AlRu4Si3 in Im-3m by r²SCAN (remark: doubtful: it includes the strain energy of another functional's geometry) → formation energy from the elements -0.7 eV/atom